When triclinic Ba₂Nb₂O₇ (space group No. 2) (gap: G0W0, wavelength: 800, thickness: 500) is calculated with r2SCAN, the theoretical EP at the smallest direct gap is 0.28 eV.
We ran r2SCAN on ilmenite-type ZnTiO₃ (gap: HSE06, wavelength: 589, thickness: 500) and found that its theoretical EP at the smallest direct gap is 0.03 eV.
We ran r2SCAN on orthorhombic InGa₂N₃ (space group No. 36) and found that its theoretical EP at the smallest direct gap is 6.35 eV.
When β-Ga₂O₃ is calculated with r2SCAN, the theoretical EP at the smallest direct gap is 2.42 eV.
We ran r2SCAN on Ge3TeSe2 (space group P3m1) and found that its theoretical EP at the smallest direct gap is 1.79 eV.
We ran r2SCAN on tetragonal Al₂MoO₆ (space group No. 136) and found that its theoretical EP at the smallest direct gap is 0.00 eV.
We ran r2SCAN on monoclinic YAl₇N₈ (space group No. 8) and found that its theoretical EP at the smallest direct gap is 0.11 eV.
We ran r2SCAN on Cu2HgGeSeS3 (space group Cm) and found that its theoretical EP at the smallest direct gap is 2.55 eV.
When 2H-WTe2 (space group P63/mmc) is calculated with r2SCAN, the theoretical EP at the smallest direct gap is 2.22 eV.
We ran r2SCAN+U on monoclinic Ca₂TiWO₆ (space group No. 14) (gap: HSE06, wavelength: 470, thickness: 500) and found that its theoretical EP at the smallest direct gap is 0.01 eV.
We ran r2SCAN+U+rVV10 on hexagonal Cs₃Mo₂Br₉ (space group No. 194) and found that its theoretical EP at the smallest direct gap is 0.00 eV and its theoretical absorption onset relative to the band gap is 0.25 eV.
We ran r2SCAN+D4 on ScSbTe3 (space group Pnma) and found that its theoretical EP at the smallest direct gap is 0.15 eV.
When monoclinic Mg₂CdTe₃ (space group No. 9) (gap: HSE06, wavelength: 589, thickness: 30) is calculated with r2SCAN, the theoretical EP at the smallest direct gap is 7.84 eV.
When trigonal Ba₂MgH₆ (space group No. 164) (gap: G0W0, wavelength: 589, thickness: 500) is calculated with r2SCAN, the theoretical EP at the smallest direct gap is 0.00 eV.
We ran r2SCAN+rVV10 on tetragonal MgZn₄Te₅ (space group No. 82) and found that its theoretical EP at the smallest direct gap is 14.30 eV.
We ran r2SCAN on B-Ta₂O₅ and found that its theoretical EP at the smallest direct gap is 0.06 eV.